{"formula": "OH-terminated amorphous SiO2 (4.1 OH nm⁻²)", "case": "reaction O-H* + SiH3Me → O-SiH2Me* + H2 (SiH3Me = methylsilane), 1.45 nm² slab cell, gas phase at 10 Pa", "xc": "transition-state theory on rev-vdW-DF2//r2SCAN+rVV10", "remark": "this method missed its lab check on sticking probabilities; one patch of a glass that a learned potential made; the slab has a lower form", "Arrhenius activation energy of the reaction from the adsorbed state (250 °C) [eV]": 1.33, "log10 of the rate constant of the reaction from the adsorbed state in s⁻¹ (250 °C)": -2.0, "log10 of the reverse rate constant in s⁻¹ (250 °C)": -11.4, "log10 of the reaction probability per collision (250 °C)": -13.5}